First-principles data

- orthorhombic HgInPSe (Pmn21): r²SCAN+rVV10 mass density 6.56 g/cm3, E_compound − E_competing phases 22 meV atom⁻¹, crystal binding energy relative to isolated atoms 2.73 eV per atom